* As₂SeTe₂ in R3m: PBE+D3(BJ) (remark: without LO-TO splitting) highest optical phonon frequency at Γ 209 cm^-1
* BiCuBr₂I₂ in P2/m: LDA (VWN) (remark: doubtful: the gap is so narrow that the bands may be inverted) effective mass of electrons 0.41 m_e
* PbAs2S4 in Pnma, at 1.5 GPa: PBE hole eff. mass (directional harmonic avg.) 0.738 m_e
* ZrSiSe4 in P-4m2, at 4 GPa: PBEsol mean density of states in a window of roughly ±0.2 eV centred on EF 0.190 states/eV per atom
* AuAsO₂ in P4mm: PBE average Fermi velocity 2.915 10⁵ m/s
* CdSnSe₂ in P6̄m2: LDA computed energy band gap 0.00 eV
* TiVO4 in I-4m2: PET-OMat-S (machine-learned potential) frequency of the lowest Γ-point optical mode (negative values denote imaginary frequencies) 90.00 cm^-1
* titanium dioxide in P3₁21: HSEsol computed direct gap Eg,dir 5.057 eV [experiment: TiO2 (anatase, I41/amd): smallest direct gap 3.5 eV]